Simulation summary

Task: estimate the r²SCAN+rVV10 result for GeSeS in Pmmn.
Answer: energy of formation -0.31 eV per atom